Relaxed structures from a DFT study of Co(acac)3 adsorbed on Si-terminated CoSi2(111) precovered with 4.0 I per nm²

They can include metastable forms and reference structures, such as a clean host or a free molecule. Learned potentials proposed many of the starting structures, and made any amorphous part.

A slab (C15Co49H21I6O6Si96), relaxed in rev-vdW-DF2 with the first 72 atoms held:
193
Lattice="13.1029 0 0 -6.5515 11.3475 0 0 0 32.5" pbc="T T F"
Si 4.368 0 6
Si 10.919 0 6
Si 1.092 1.891 6
Si 7.643 1.891 6
Si -2.184 3.783 6
Si 4.368 3.783 6
Si 1.092 5.674 6
Si 7.643 5.674 6
Si -2.184 7.565 6
Si 4.368 7.565 6
Si -5.46 9.456 6
Si 1.092 9.456 6
Co 2.184 0 6.772
Co 8.735 0 6.772
Co -1.092 1.891 6.772
Co 5.46 1.891 6.772
Co 2.184 3.783 6.772
Co 8.735 3.783 6.772
Co -1.092 5.674 6.772
Co 5.459 5.674 6.772
Co -4.368 7.565 6.772
Co 2.184 7.565 6.772
Co -1.092 9.456 6.772
Co 5.459 9.456 6.772
Si 0 0 7.544
Si 6.551 0 7.544
Si 3.276 1.891 7.544
Si 9.827 1.891 7.544
Si 0 3.783 7.544
Si 6.551 3.783 7.544
Si -3.276 5.674 7.544
Si 3.276 5.674 7.544
Si 0 7.565 7.544
Si 6.551 7.565 7.544
Si -3.276 9.456 7.544
Si 3.276 9.456 7.544
Si 2.184 0 9.088
Si 8.735 0 9.088
Si -1.092 1.891 9.088
Si 5.46 1.891 9.088
Si 2.184 3.783 9.088
Si 8.735 3.783 9.088
Si -1.092 5.674 9.088
Si 5.459 5.674 9.088
Si -4.368 7.565 9.088
Si 2.184 7.565 9.088
Si -1.092 9.456 9.088
Si 5.459 9.456 9.088
Co 0 0 9.861
Co 6.551 0 9.861
Co 3.276 1.891 9.861
Co 9.827 1.891 9.861
Co 0 3.783 9.861
Co 6.551 3.783 9.861
Co -3.276 5.674 9.861
Co 3.276 5.674 9.861
Co 0 7.565 9.861
Co 6.551 7.565 9.861
Co -3.276 9.456 9.861
Co 3.276 9.456 9.861
Si 4.368 0 10.633
Si 10.919 0 10.633
Si 1.092 1.891 10.633
Si 7.643 1.891 10.633
Si -2.184 3.783 10.633
Si 4.368 3.783 10.633
Si 1.092 5.674 10.633
Si 7.643 5.674 10.633
Si -2.184 7.565 10.633
Si 4.368 7.565 10.633
Si -5.46 9.456 10.633
Si 1.092 9.456 10.633
Si 3.264 1.901 12.175
Si 9.819 1.878 12.178
Si 0.013 3.798 12.172
Si 6.571 3.78 12.178
Si -3.266 5.665 12.174
Si 3.302 5.675 12.177
Si -0.011 7.578 12.174
Si 6.55 7.565 12.178
Si -3.29 9.474 12.178
Si 3.283 9.467 12.177
Si -0.002 11.343 12.178
Si 6.545 11.342 12.182
Co 4.363 0.021 12.939
Co 1.074 1.898 12.941
Co -2.172 3.762 12.925
Co 4.39 3.771 12.937
Co 1.114 5.697 12.92
Co 7.661 5.683 12.937
Co -2.205 7.577 12.933
Co 10.92 0.007 12.991
Co 7.638 1.879 12.963
Co 4.372 7.575 12.962
Co 7.634 9.45 12.969
Co 1.098 9.451 12.954
Si 2.172 0.011 13.704
Si -1.092 1.894 13.748
Si 5.463 1.891 13.742
Si 2.198 3.795 13.685
Si 8.749 3.777 13.697
Si -1.083 5.683 13.656
Si 5.479 5.665 13.7
Si 2.195 7.569 13.73
Si 8.727 7.57 13.744
Si -1.109 9.465 13.691
Si 5.458 9.46 13.746
Si 2.174 11.339 13.736
Si 4.332 0.034 15.223
Si 1.053 1.944 15.225
Si -2.127 3.783 15.206
Si 4.388 3.752 15.231
Si 1.111 5.704 15.203
Si 7.704 5.659 15.223
Si -2.241 7.543 15.22
Si 4.379 7.516 15.245
Si 1.037 9.398 15.235
Si 10.921 0.045 15.28
Si 7.631 1.895 15.255
Si 7.646 9.435 15.264
Co -1.075 5.682 15.937
Co 2.164 0.029 16.025
Co 2.192 3.803 15.986
Co 8.775 3.776 16.012
Co 5.494 5.646 16.018
Co -1.142 9.436 16.007
Co 5.478 1.884 16.122
Co 2.208 7.547 16.113
Co 8.71 7.574 16.131
Co 5.435 9.474 16.103
Co 2.139 11.302 16.08
Co 11.991 1.899 16.157
Si 3.261 9.441 16.47
Si 0.05 0.015 16.596
Si 9.782 1.926 16.639
Si 6.62 3.831 16.649
Si 3.34 5.6 16.643
Si 6.518 7.504 16.638
Si -3.272 9.532 16.645
Si -0.066 11.265 16.563
Si 3.192 1.917 16.679
Si 0.059 3.892 16.684
Si -3.194 5.604 16.677
Si -0.102 7.551 16.675
I 8.91 0.316 18.734
I -3.924 7.127 18.719
I 1.611 7.537 18.721
I 4.98 1.94 18.755
I -0.764 2.456 18.755
I 5.657 9.041 18.754
H -1.28 9.198 19.326
H 9.113 3.775 19.422
H 1.965 4.252 19.403
C -1.34 9.534 20.372
H -2.074 10.346 20.447
C 8.816 3.791 20.483
C 2.296 4.191 20.45
H 3.356 4.468 20.511
H 8.091 4.613 20.599
H -0.345 9.928 20.64
H 8.325 2.843 20.732
H 2.186 3.14 20.763
O 0.178 4.957 21.141
O -2.467 5.143 21.117
O -0.978 7.327 21.108
C 1.44 5.06 21.333
C -1.681 8.383 21.28
C 10.01 4.053 21.362
Co -1.1 5.816 22.24
C -2.701 8.537 22.233
H -3.247 9.479 22.236
C 2.056 5.883 22.289
H 3.145 5.903 22.307
H 9.754 2.218 22.428
C 10.349 3.128 22.361
C 1.374 6.652 23.242
C -3.047 7.58 23.197
C -1.717 3.299 23.29
O -0.967 4.327 23.39
O -2.483 6.445 23.358
O 0.105 6.707 23.384
H -4.617 8.845 24.002
H -0.386 1.86 24.149
H 8.158 7.085 24.054
H 3.23 7.401 24.084
H 1.86 8.556 24.087
H 10.997 1.365 24.198
C 2.147 7.502 24.219
C -4.17 7.858 24.164
C 11.684 2.213 24.293
H 1.876 7.217 25.246
H -3.791 7.792 25.194
H -1.482 2.626 25.31

A slab (C15Co49H21I6O6Si96), relaxed in rev-vdW-DF2 with the first 72 atoms held:
193
Lattice="13.1029 0 0 -6.5515 11.3475 0 0 0 32.5" pbc="T T F"
Si 4.368 0 6
Si 10.919 0 6
Si 1.092 1.891 6
Si 7.643 1.891 6
Si -2.184 3.783 6
Si 4.368 3.783 6
Si 1.092 5.674 6
Si 7.643 5.674 6
Si -2.184 7.565 6
Si 4.368 7.565 6
Si -5.46 9.456 6
Si 1.092 9.456 6
Co 2.184 0 6.772
Co 8.735 0 6.772
Co -1.092 1.891 6.772
Co 5.46 1.891 6.772
Co 2.184 3.783 6.772
Co 8.735 3.783 6.772
Co -1.092 5.674 6.772
Co 5.459 5.674 6.772
Co -4.368 7.565 6.772
Co 2.184 7.565 6.772
Co -1.092 9.456 6.772
Co 5.459 9.456 6.772
Si 0 0 7.544
Si 6.551 0 7.544
Si 3.276 1.891 7.544
Si 9.827 1.891 7.544
Si 0 3.783 7.544
Si 6.551 3.783 7.544
Si -3.276 5.674 7.544
Si 3.276 5.674 7.544
Si 0 7.565 7.544
Si 6.551 7.565 7.544
Si -3.276 9.456 7.544
Si 3.276 9.456 7.544
Si 2.184 0 9.088
Si 8.735 0 9.088
Si -1.092 1.891 9.088
Si 5.46 1.891 9.088
Si 2.184 3.783 9.088
Si 8.735 3.783 9.088
Si -1.092 5.674 9.088
Si 5.459 5.674 9.088
Si -4.368 7.565 9.088
Si 2.184 7.565 9.088
Si -1.092 9.456 9.088
Si 5.459 9.456 9.088
Co 0 0 9.861
Co 6.551 0 9.861
Co 3.276 1.891 9.861
Co 9.827 1.891 9.861
Co 0 3.783 9.861
Co 6.551 3.783 9.861
Co -3.276 5.674 9.861
Co 3.276 5.674 9.861
Co 0 7.565 9.861
Co 6.551 7.565 9.861
Co -3.276 9.456 9.861
Co 3.276 9.456 9.861
Si 4.368 0 10.633
Si 10.919 0 10.633
Si 1.092 1.891 10.633
Si 7.643 1.891 10.633
Si -2.184 3.783 10.633
Si 4.368 3.783 10.633
Si 1.092 5.674 10.633
Si 7.643 5.674 10.633
Si -2.184 7.565 10.633
Si 4.368 7.565 10.633
Si -5.46 9.456 10.633
Si 1.092 9.456 10.633
Si 6.561 0 12.175
Si 3.265 1.888 12.174
Si 9.817 1.904 12.18
Si 0.006 3.797 12.175
Si 6.561 3.784 12.181
Si -3.266 5.675 12.175
Si 3.279 5.656 12.176
Si -0.005 7.583 12.181
Si 6.541 7.561 12.174
Si -3.268 9.464 12.179
Si 3.281 9.471 12.176
Si 6.547 11.332 12.177
Co 4.379 0.017 12.94
Co 1.072 1.886 12.927
Co 4.377 3.76 12.943
Co 1.098 5.697 12.943
Co 7.656 5.688 12.939
Co 4.35 7.558 12.927
Co 7.651 9.436 12.941
Co 10.915 0.022 12.954
Co 7.632 1.886 12.976
Co -2.17 3.787 12.952
Co -2.195 7.569 12.963
Co 1.109 9.467 12.963
Si 8.746 0.013 13.743
Si -1.095 1.898 13.733
Si 2.18 3.778 13.682
Si 8.738 3.791 13.699
Si -1.079 5.688 13.714
Si 5.457 5.665 13.686
Si 2.183 7.572 13.734
Si -1.091 9.467 13.702
Si 5.455 9.451 13.679
Si -4.373 11.341 13.684
Si 5.46 1.885 13.758
Si 8.736 7.559 13.751
Si 4.33 0.026 15.225
Si 10.954 0.008 15.244
Si 1.061 1.852 15.206
Si 4.377 3.723 15.235
Si -2.159 3.796 15.231
Si 1.133 5.681 15.232
Si 7.606 5.7 15.225
Si 4.338 7.524 15.206
Si 7.654 9.395 15.232
Si 1.115 9.471 15.245
Si 7.601 1.893 15.273
Si -2.227 7.567 15.258
Co 2.186 3.756 15.982
Co 8.725 3.797 16.012
Co -1.042 5.689 16.04
Co 5.432 5.651 15.994
Co 5.463 9.428 15.974
Co -1.106 9.469 16.017
Co -4.395 11.323 15.991
Co 8.776 0.013 16.098
Co -1.097 1.907 16.116
Co 2.178 7.58 16.118
Co 5.46 1.868 16.167
Co 8.738 7.54 16.156
Si 9.801 1.968 16.566
Si 0.076 3.791 16.57
Si 9.826 5.621 16.624
Si -0.032 7.633 16.559
Si -3.253 9.519 16.649
Si 3.361 9.455 16.575
Si -0.02 11.291 16.634
Si 3.162 1.871 16.677
Si 6.579 3.848 16.651
Si 3.309 5.583 16.68
Si 6.445 7.546 16.681
Si 6.585 11.255 16.675
I -1.543 5.553 18.648
I 12.202 1.365 18.749
I 1.713 11.232 18.747
I 4.813 1.964 18.782
I 2.374 7.064 18.75
I 8.104 7.639 18.775
H 8.991 3.568 19.446
H -1.558 8.784 19.495
H 1.398 3.967 19.726
H 7.855 4.588 20.333
C 8.5 3.702 20.426
C -1.576 9.206 20.512
H -2.24 10.079 20.527
H 7.888 2.815 20.631
H -0.547 9.531 20.735
C 1.704 3.8 20.77
H 2.784 3.975 20.861
H 1.492 2.743 20.999
O 10.163 5.048 21.395
C 9.538 3.932 21.49
O -0.359 4.638 21.524
O -1.293 7.079 21.462
C -1.992 8.153 21.504
C 0.91 4.679 21.7
H -3.581 9.342 22.295
H 9.171 2.05 22.432
C -3.058 8.391 22.382
C 9.766 2.961 22.475
Co -1.588 5.598 22.595
C 1.569 5.44 22.675
H 2.656 5.399 22.698
C -3.467 7.508 23.394
C 10.69 3.091 23.524
C 0.924 6.22 23.648
O -2.952 6.366 23.645
O -1.654 4.097 23.734
O -0.339 6.358 23.782
H -5.03 8.865 24.049
H 10.204 1.12 24.295
H 7.715 7.12 24.255
C 8.5 7.889 24.309
C 10.834 1.983 24.537
H 2.815 6.796 24.548
H 1.549 8.062 24.54
H 11.887 1.668 24.585
C 1.742 6.985 24.659
H -4.243 7.914 25.347
H 10.564 2.364 25.533
H 1.422 6.708 25.674

A slab (C15Co49H21I6O6Si96), relaxed in rev-vdW-DF2 with the first 72 atoms held:
193
Lattice="13.1029 0 0 -6.5515 11.3475 0 0 0 32.5" pbc="T T F"
Si 4.368 0 6
Si 10.919 0 6
Si 1.092 1.891 6
Si 7.643 1.891 6
Si -2.184 3.783 6
Si 4.368 3.783 6
Si 1.092 5.674 6
Si 7.643 5.674 6
Si -2.184 7.565 6
Si 4.368 7.565 6
Si -5.46 9.456 6
Si 1.092 9.456 6
Co 2.184 0 6.772
Co 8.735 0 6.772
Co -1.092 1.891 6.772
Co 5.46 1.891 6.772
Co 2.184 3.783 6.772
Co 8.735 3.783 6.772
Co -1.092 5.674 6.772
Co 5.459 5.674 6.772
Co -4.368 7.565 6.772
Co 2.184 7.565 6.772
Co -1.092 9.456 6.772
Co 5.459 9.456 6.772
Si 0 0 7.544
Si 6.551 0 7.544
Si 3.276 1.891 7.544
Si 9.827 1.891 7.544
Si 0 3.783 7.544
Si 6.551 3.783 7.544
Si -3.276 5.674 7.544
Si 3.276 5.674 7.544
Si 0 7.565 7.544
Si 6.551 7.565 7.544
Si -3.276 9.456 7.544
Si 3.276 9.456 7.544
Si 2.184 0 9.088
Si 8.735 0 9.088
Si -1.092 1.891 9.088
Si 5.46 1.891 9.088
Si 2.184 3.783 9.088
Si 8.735 3.783 9.088
Si -1.092 5.674 9.088
Si 5.459 5.674 9.088
Si -4.368 7.565 9.088
Si 2.184 7.565 9.088
Si -1.092 9.456 9.088
Si 5.459 9.456 9.088
Co 0 0 9.861
Co 6.551 0 9.861
Co 3.276 1.891 9.861
Co 9.827 1.891 9.861
Co 0 3.783 9.861
Co 6.551 3.783 9.861
Co -3.276 5.674 9.861
Co 3.276 5.674 9.861
Co 0 7.565 9.861
Co 6.551 7.565 9.861
Co -3.276 9.456 9.861
Co 3.276 9.456 9.861
Si 4.368 0 10.633
Si 10.919 0 10.633
Si 1.092 1.891 10.633
Si 7.643 1.891 10.633
Si -2.184 3.783 10.633
Si 4.368 3.783 10.633
Si 1.092 5.674 10.633
Si 7.643 5.674 10.633
Si -2.184 7.565 10.633
Si 4.368 7.565 10.633
Si -5.46 9.456 10.633
Si 1.092 9.456 10.633
Si 6.564 0 12.176
Si 3.27 1.887 12.172
Si 9.819 1.909 12.182
Si 0.005 3.8 12.175
Si 6.562 3.785 12.181
Si -3.267 5.679 12.174
Si 3.273 5.656 12.177
Si -0.007 7.582 12.182
Si 6.54 7.56 12.174
Si -3.265 9.459 12.181
Si 3.279 9.467 12.174
Si 6.548 11.331 12.177
Co 4.383 0.015 12.939
Co 10.914 0.019 12.945
Co 1.078 1.886 12.916
Co 4.378 3.76 12.942
Co 7.656 5.689 12.939
Co 4.347 7.556 12.927
Co 7.651 9.434 12.941
Co 7.634 1.888 12.976
Co -2.17 3.798 12.953
Co 1.09 5.698 12.953
Co -2.192 7.564 12.975
Co 1.108 9.465 12.965
Si 8.747 0.013 13.74
Si -1.094 1.899 13.713
Si 2.18 3.777 13.677
Si 8.739 3.792 13.702
Si -1.08 5.689 13.739
Si 5.456 5.665 13.684
Si 2.182 7.571 13.738
Si -1.089 9.466 13.705
Si 5.453 9.45 13.675
Si -4.37 11.34 13.678
Si 5.462 1.884 13.756
Si 8.737 7.559 13.755
Si 4.332 0.026 15.224
Si 10.953 0.004 15.231
Si 1.063 1.85 15.192
Si 4.379 3.72 15.232
Si -2.16 3.802 15.233
Si 1.126 5.682 15.243
Si 7.61 5.698 15.225
Si 4.336 7.524 15.206
Si 7.655 9.395 15.232
Si 1.117 9.472 15.248
Si 7.601 1.889 15.273
Si -2.224 7.567 15.272
Co 2.187 3.755 15.973
Co 8.726 3.794 16.017
Co 5.435 5.648 15.991
Co 5.464 9.428 15.971
Co -1.104 9.472 16.02
Co -4.396 11.323 15.981
Co 8.78 0.011 16.095
Co -1.098 1.91 16.069
Co -1.048 5.689 16.094
Co 2.178 7.579 16.123
Co 5.46 1.866 16.167
Co 8.739 7.54 16.162
Si 9.811 1.962 16.56
Si 0.08 3.776 16.566
Si 6.577 3.845 16.647
Si 9.815 5.616 16.637
Si -0.029 7.641 16.573
Si 3.363 9.458 16.578
Si -0.012 11.292 16.644
Si 3.158 1.869 16.67
Si 3.313 5.577 16.667
Si 6.442 7.545 16.672
Si -3.252 9.524 16.651
Si 6.58 11.265 16.668
I 12.168 1.376 18.673
I -1.541 5.545 18.741
I 1.705 11.277 18.746
I 4.784 1.944 18.776
I 2.401 7.034 18.752
I 8.098 7.671 18.773
H 8.795 3.431 19.237
H 1.257 3.604 19.772
H 5.284 9.691 19.903
H 7.278 3.573 20.179
C 8.37 3.675 20.223
H 8.619 4.729 20.425
C 1.552 3.525 20.832
H 3.828 9.267 20.807
H 2.153 2.61 20.927
C 4.913 9.423 20.906
H 2.162 4.4 21.09
H 5.388 8.488 21.225
C 8.977 2.809 21.29
O 10.257 2.754 21.275
O 11.132 0.302 21.567
O -0.285 2.292 21.621
C 0.326 3.416 21.7
C 5.171 10.552 21.869
H 7.069 2.264 22.082
C 8.145 2.158 22.214
C -0.068 4.494 22.505
H 0.531 5.402 22.461
Co 11.265 1.871 22.608
C 5.999 10.354 22.981
H 6.442 9.369 23.112
C 8.599 1.412 23.311
C -1.153 4.467 23.395
O 9.821 1.227 23.633
O -1.931 3.473 23.599
H 6.571 0.962 23.943
O 12.398 1.185 23.95
C 6.288 11.334 23.945
H -2.484 6.043 23.957
H -0.755 6.496 24.058
C 7.606 0.753 24.235
C -1.477 5.687 24.219
H 1.221 11.013 24.23
H 1.488 0.353 25.121
H -5.538 9.973 25.055
C -5.913 11.002 25.106
H 7.775 1.103 25.264
H -1.495 5.416 25.285
H 6.638 11.142 26.047

A slab (C15Co49H21I6O6Si96), relaxed in rev-vdW-DF2 with the first 72 atoms held:
193
Lattice="13.1029 0 0 -6.5515 11.3475 0 0 0 32.5" pbc="T T F"
Si 4.368 0 6
Si 10.919 0 6
Si 1.092 1.891 6
Si 7.643 1.891 6
Si -2.184 3.783 6
Si 4.368 3.783 6
Si 1.092 5.674 6
Si 7.643 5.674 6
Si -2.184 7.565 6
Si 4.368 7.565 6
Si -5.46 9.456 6
Si 1.092 9.456 6
Co 2.184 0 6.772
Co 8.735 0 6.772
Co -1.092 1.891 6.772
Co 5.46 1.891 6.772
Co 2.184 3.783 6.772
Co 8.735 3.783 6.772
Co -1.092 5.674 6.772
Co 5.459 5.674 6.772
Co -4.368 7.565 6.772
Co 2.184 7.565 6.772
Co -1.092 9.456 6.772
Co 5.459 9.456 6.772
Si 0 0 7.544
Si 6.551 0 7.544
Si 3.276 1.891 7.544
Si 9.827 1.891 7.544
Si 0 3.783 7.544
Si 6.551 3.783 7.544
Si -3.276 5.674 7.544
Si 3.276 5.674 7.544
Si 0 7.565 7.544
Si 6.551 7.565 7.544
Si -3.276 9.456 7.544
Si 3.276 9.456 7.544
Si 2.184 0 9.088
Si 8.735 0 9.088
Si -1.092 1.891 9.088
Si 5.46 1.891 9.088
Si 2.184 3.783 9.088
Si 8.735 3.783 9.088
Si -1.092 5.674 9.088
Si 5.459 5.674 9.088
Si -4.368 7.565 9.088
Si 2.184 7.565 9.088
Si -1.092 9.456 9.088
Si 5.459 9.456 9.088
Co 0 0 9.861
Co 6.551 0 9.861
Co 3.276 1.891 9.861
Co 9.827 1.891 9.861
Co 0 3.783 9.861
Co 6.551 3.783 9.861
Co -3.276 5.674 9.861
Co 3.276 5.674 9.861
Co 0 7.565 9.861
Co 6.551 7.565 9.861
Co -3.276 9.456 9.861
Co 3.276 9.456 9.861
Si 4.368 0 10.633
Si 10.919 0 10.633
Si 1.092 1.891 10.633
Si 7.643 1.891 10.633
Si -2.184 3.783 10.633
Si 4.368 3.783 10.633
Si 1.092 5.674 10.633
Si 7.643 5.674 10.633
Si -2.184 7.565 10.633
Si 4.368 7.565 10.633
Si -5.46 9.456 10.633
Si 1.092 9.456 10.633
Si 13.085 0.028 12.186
Si 3.263 1.914 12.176
Si 9.819 1.869 12.18
Si 0.003 3.774 12.175
Si 6.535 3.757 12.179
Si 3.301 5.676 12.176
Si 9.824 5.654 12.172
Si 0.016 7.568 12.172
Si 6.568 7.585 12.166
Si -3.288 9.473 12.171
Si 3.305 9.466 12.179
Si -0.016 11.346 12.171
Co 4.348 0.022 12.948
Co 10.926 3.756 12.943
Co 1.109 5.665 12.919
Co 7.623 5.669 12.914
Co -2.184 7.561 12.885
Co 1.115 9.473 12.927
Co 10.908 0.007 13.025
Co 1.089 1.91 12.99
Co 7.63 1.857 12.975
Co 4.358 3.79 13.009
Co 4.411 7.57 12.954
Co -5.47 9.489 12.954
Si 8.73 3.77 13.634
Si -4.365 7.568 13.643
Si 2.206 7.561 13.646
Si -1.095 9.456 13.641
Si 2.175 0.025 13.732
Si 5.448 1.89 13.742
Si -1.087 5.662 13.657
Si 5.473 5.67 13.74
Si 12.006 1.897 13.771
Si 2.172 3.8 13.76
Si 5.465 9.476 13.754
Si 2.179 11.341 13.769
Si 1.063 5.693 15.209
Si 7.659 5.653 15.188
Si -2.166 7.52 15.158
Si 4.422 7.544 15.225
Si -5.422 9.432 15.227
Si 1.09 9.425 15.199
Si -2.188 11.292 15.221
Si 10.862 0.06 15.339
Si 7.646 1.836 15.269
Si 1.063 1.96 15.284
Si 4.354 3.804 15.296
Si 10.928 3.765 15.265
Co 8.725 3.78 15.902
Co -4.343 7.532 15.938
Co 2.198 7.56 15.931
Co -1.084 9.405 15.931
Co -1.096 5.685 15.954
Co 2.18 0.01 16.091
Co 5.431 1.882 16.089
Co 2.084 3.853 16.148
Co 5.467 5.689 16.133
Co 5.462 9.477 16.123
Co 8.709 0.008 16.182
Co -1.07 1.915 16.208
Si -0.001 0.023 16.457
Si 3.25 1.918 16.538
Si 3.251 9.383 16.54
Si 6.628 3.756 16.561
Si 9.831 5.659 16.623
Si 3.236 5.762 16.588
Si 6.666 7.551 16.598
Si -3.213 9.344 16.597
Si -0.057 11.242 16.575
Si 0.004 7.551 16.652
Si 9.763 2.031 16.809
Si -0.131 3.902 16.869
C -1.161 2.183 18.294
O -0.594 3.525 18.524
C 10.468 2.144 18.646
I 5.755 1.212 18.703
I 2.661 3.243 18.662
I 6.032 5.14 18.733
I 5.688 8.787 18.729
I 2.23 10.388 18.748
I -4.092 10.687 18.67
H 12.341 0.142 18.838
H 10.224 1.09 18.898
H -3.05 7.779 19.003
H 0.628 1.249 19.099
C -0.459 1.151 19.152
H 2.988 7.086 19.29
H 7.927 3.073 19.531
O -1.649 5.81 19.645
H -1.882 9.038 19.558
C 10.013 2.862 19.839
C -1.235 7.007 19.814
C -2.3 8.046 19.761
C 0.093 7.396 20.06
H 0.307 8.461 20.123
H 12.347 1.248 20.21
O 1.002 5.215 20.209
C 1.148 6.492 20.193
C 8.608 2.668 20.295
Co -0.665 4.376 20.329
C 2.568 6.961 20.305
H 8.376 1.596 20.383
O 10.727 3.582 20.582
H -2.815 8.061 20.738
H 3.175 6.215 20.834
H 2.631 7.934 20.809
O 0.323 2.949 21.076
H 8.441 3.181 21.249
H 2.654 1.887 21.83
O -0.927 5.238 21.995
H 1.285 0.845 22.241
C 0.842 2.944 22.243
C 1.782 1.793 22.497
C -0.291 4.965 23.071
C 0.597 3.897 23.241
H 2.125 1.761 23.537
H -0.291 6.933 23.907
H 1.09 3.78 24.204
C -0.575 5.913 24.208
H -1.655 5.925 24.414
H -0.032 5.636 25.119
